Calculated properties

According to r2SCAN+rVV10, a free-standing (101) film of 8 cation layers cut from polar orthorhombic (Pca21) ZrO2 (polar axis c, with 1 H2O taken up on each face per 37 Å² cell) (remark: not checked against measurements; it may have no barrier to the lower form; sensitive to the arrangement of H; only metastable) has a vacuum level at the polarization's positive face minus that at its negative face of -2.02 eV and a change in ionisation energy from the bare film (from the bulk band edge, mean of both faces) of 0.29 eV.

According to r2SCAN+rVV10, a slab model of the orthorhombic Pca21 HfO2 (011) surface (free-standing, 8 cation layers) (P ∥ c, 1 H2O(ads) per face and 1 H⁺ transferred (+ face → − face) per 37 Å² cell) (remark: not checked against measurements; sensitive to the arrangement of H) has a vacuum level at the polarization's positive face minus that at its negative face of 0.34 eV.

According to r2SCAN on r2SCAN+rVV10 geometries, a slab model of the orthorhombic Pca21 Hf0.5Zr0.5O2 (111) surface (free-standing, 5 cation layers) (2 H2O adsorbed per side and 1 H⁺ moved to the negative side from the positive side for every 45 Å², alternately stacked Hf and Zr planes, polar direction parallel to c) (remark: not checked against measurements; sensitive to the arrangement of H) has a vacuum level at the polarization's positive face minus that at its negative face of -0.07 eV.